Calculated properties

With the learned potential PET-MAD, at its own relaxed structure and not DFT's, we obtain for Li$_2$Ti$_3$Ag$_5$ [P4/nmm, #129] a volume in a learned potential, at its own relaxed structure of 17.17 Å³ per atom, a formation energy in a learned potential, at its own relaxed structures of -0.069 eV per atom and an energy above rivals in a learned potential, at its own relaxed structures of 35 meV per atom.
Calculations on LiMgAgSn [F$\bar{4}$3m, #216] with DFT-r2SCAN yield a density of 5.73 g/cm³, an energy above competing phases of 48 meV/atom, a cohesive energy of 2.60 eV/atom and a states at Fermi level of 0.16 per eV per atom.
With DFT-r2SCAN, we obtain for NaNi12B6 [R-3m] a net moment of 0.00 μB per atom.
With r2SCAN+rVV10, we obtain for La$_2$I [P6$_3$/mmc, #194] (no spin) an energy of formation of -0.76 eV per atom.
Calculations on CsFe$_2$F$_7$ [P4/mmm, #123] with DFT-PBE yield a volume of 16.5 Å³ per atom.
With vdW-DF-cx, we obtain for BN [R3m, #160] a calculated band gap of 5.68 eV. In the lab, BN (hexagonal, P63/mmc) shows a band gap of 6.5 eV (approximate).
With Boltzmann equation in PET-MAD, on a structure that the potential relaxed and DFT didn't, we obtain for GaAsO$_3$ [R$\bar{3}$, #148] (temperature: 300) a mean lattice thermal conductivity at 300 K by the Boltzmann equation in a learned potential of 13.11 W/(m K), a mean lattice thermal conductivity with one isotope of each element at 300 K by the Boltzmann equation in a learned potential of 13.15 W/(m K), a mean width of the phonons, as a share of their frequency, at 300 K by the Boltzmann equation in a learned potential of 1.6 %, a share of the lattice thermal conductivity that is tunnelling between modes at 300 K by the Boltzmann equation in a learned potential of 4 %, a share of the heat-carrying phonons' scattering that is by four-phonon collisions at 300 K by the Boltzmann equation in a learned potential of 3 % and a free path beyond which half of the heat is carried at 300 K by the Boltzmann equation in a learned potential of 72.4 nm.
With DFT-r2SCAN, we obtain for Cu4NiO5 [C2/m] a net moment of 0.00 μB per atom.
Calculations on Ni$_9$O$_{10}$ [P$\bar{1}$, #2] with r2SCAN+U (remark: the magnetic order is undecided) yield a largest atomic moment of 1.67 μB, a magnetisation of 0.00 T, a size of the spin polarisation at Fermi level of 100 % and a lead of parallel spins over the best other order of -44 meV per magnetic atom.
With r2SCAN+rVV10, we obtain for PaSb$_2$ [P4/nmm, #129] a bulk modulus of 91 GPa.
With DFT-PBE, we obtain for LiCuCl$_2$ [I$\bar{4}$2d, #122] a volume of 20.4 Å³ per atom.
With an optimally tuned hybrid with spin-orbit coupling, we obtain for ordered Ba$_{0.5}$Sr$_{0.5}$HgO$_2$ [R$\bar{3}$m, #166] a calculated band gap of 4.90 eV.
With DFT-r2SCAN, we obtain for La$_2$CI$_2$ [R$\bar{3}$m, #166] a volume of 32.8 Å³ per atom.
Calculations on C2 hydrogen hydrate (H$_2$·H$_2$O) [P4$_1$2$_1$2, #92] with G0W0 with the Bethe-Salpeter equation (from r2SCAN) (remark: estimated for the indirect exciton, with the direct one at 9.13 eV) yield a calculated optical gap by G0W0 and the Bethe-Salpeter equation of 8.93 eV.
Calculations on Bi$_4$TaO$_8$Cl [P4/mmm, #123] with derived from G0W0 from HSE06 yield a widening of HSE06's gap by G0W0 of 0.32 eV.
Calculations on PrThSbTe [F$\bar{4}$3m, #216] with r2SCAN+rVV10 yield an energy of formation of -1.24 eV per atom.
With rev-vdW-DF2, we obtain for LiGeCl$_3$ [P6$_3$, #173] a net moment of 0.00 μB per atom.
Calculations on Cs$_4$PtCO$_3$ [Cm, #8] with r2SCAN+rVV10 yield a volume of 25.7 Å³ per atom.
Calculations on CsHgCl$_3$ [Pmm2, #25] with DFT-HSE06 yield a calculated least direct gap of 3.99 eV, a density of 4.37 g/cm³ and an energy above competing phases of 8 meV/atom.
Calculations on Fe$_2$O$_3$ [C2, #5] (transition: Curie) with DFT-r2SCAN yield an energy of disordered spins above the order of 129 meV per spin, a share of their size that disordered spins keep of 101 % and a change of pressure as the spins disorder of 2.0 GPa.
Calculations on NaFeF4 [Cmc21] with DFT-r2SCAN yield a largest atomic moment of 3.95 μB, a magnetisation of 0.00 T and a lead of parallel spins over the best other order of -132 meV per magnetic atom.
With DFT-r2SCAN, we obtain for TlZn4CsSb4 [I4] a volume of 27.4 Å³ per atom.
Calculations on TaOCl$_2$ [P6/mmm, #191] (start: HSE06) with G0W0 from HSE06 yield a least direct gap by G0W0 from HSE06 of 2.55 eV and an excess of the least direct gap over the band gap by G0W0 from HSE06 of 0.07 eV.
With DFT-PBE, we obtain for Cs$_5$RbPdTe$_2$ [I$\bar{4}$m2, #119] a net moment of 0.00 μB per atom.
With DFT-r2SCAN, we obtain for K6Au3Bi [Fm-3m] a density of 3.23 g/cm³, an energy above competing phases of 303 meV/atom and a cohesive energy of 1.85 eV/atom.
Calculations on ordered Cs$_{0.75}$Li$_{0.25}$Pb [R3m, #160] with DFT-PBE yield a net moment of 0.00 μB per atom.
With DFT-PBE, we obtain for Sm3O4I [Cmcm] (remark: 4f moments left out) a net moment of 0.00 μB per atom.
Calculations on TiCu$_2$Si$_2$ [I4/mmm, #139] with r2SCAN+rVV10 yield an energy of formation of -0.31 eV per atom.
Calculations on TaBi [P$\bar{3}$m1, #164] with DFT-PBE yield a volume of 29.2 Å³ per atom.
Calculations on Rb$_3$VO$_4$ [I$\bar{4}$3m, #217] with DFT-r2SCAN yield a volume of 20.3 Å³ per atom.
Calculations on Cs2CuCo(CN)6 [Fm-3m] with r2SCAN+rVV10 yield a calculated least direct gap of 1.34 eV.
Calculations on Ba$_3$WO$_6$ [P2$_1$/c, #14] with DFT-r2SCAN yield a density of 6.77 g/cm³, an energy above competing phases of 27 meV/atom and a cohesive energy of 6.03 eV/atom.